Simulation summary

Task: estimate the r²SCAN shifted to the HSE06 gap result for orthorhombic NbO2F (space group Imma, #74).
Answer: refractive index at 589 nm (along a) 2.33, refractive index at 589 nm (along b) 2.05 and refractive index at 589 nm (along c) 1.96

Q: What does DFT (r2SCAN) give for cubic RbEuIrH6 (rubidium europium iridium hydride) (space group F-43m, #216)?
A: The electron density of states mass is 1.0 m_e, the effective density of conduction states at 300 K is 2.7e+19 per cm³, the distance to the next conduction band of its spin is 1.39 eV, the distance to the conduction bottom of the other spin is 0.17 eV, the distance to the next valence band of its spin is 0.00 eV and the distance to the valence top of the other spin is 2.69 eV.

Q: What does r²SCAN+U give for tetragonal V2SbO6 (space group P4_2nm, #102)?
A: The hole mass (in the ab plane) is 1.8 m_e.

Task: estimate the DFT (r2SCAN) result for tetragonal intermetallic Y9Mg5Pt4 (space group P4/mmm, #123).
Answer: energy of formation -0.7 eV/atom

Task: estimate the DFT (r2SCAN) result for tetragonal intermetallic Ru4AuGa5 (space group P4/mmm, #123).
Answer: shear modulus 66.2 GPa, Young's modulus 178 GPa, Poisson ratio 0.35, density 11.2 g/cm³, hydrostatic bulk modulus 194 GPa and universal anisotropy index 0.34

Q: What does r²SCAN+U give for monoclinic CaCoF5 (calcium cobalt fluoride) (space group C2/m, #12)?
A: The nearest neighbours (Co–F) is 1.84 Å and the nearest neighbours (Ca–F) is 2.22 Å.

Task: estimate the DFT (r2SCAN) result for monoclinic Y4Ga2O9 (yttrium gallium oxide) (space group P2_1/c, #14).
Answer: mean Bader charge (Y) 2.26 e, mean Bader charge (Ga) 1.90 e and mean Bader charge (O) -1.43 e

Q: What does DFT (r2SCAN) give for monoclinic Mn16SiC4 (space group C2/m, #12)?
A: The states at the Fermi level is 0.39 per eV per atom.

Task: estimate the hybrid DFT (HSE06) result for orthorhombic ZrGeSeS3 (space group Cmc2_1, #36).
Answer: calculated band gap 1.2 eV

Q: What does DFT (r2SCAN) give for cubic intermetallic Pd2AuIn (space group Fm-3m, #225)?
A: The volume is 17 Å³/atom.

Task: estimate the r²SCAN+U result for rhombohedral Mg2CoWO6 (magnesium cobalt tungsten oxide) (space group R3, #146).
Answer: energy above hull 30 meV/atom and density 6.07 g/cm³

Q: What does DFT (r2SCAN) give for tetragonal intermetallic ScCrRu4Ga2 (space group P4/mmm, #123)?
A: The states at the Fermi level is 0.65 per eV per atom.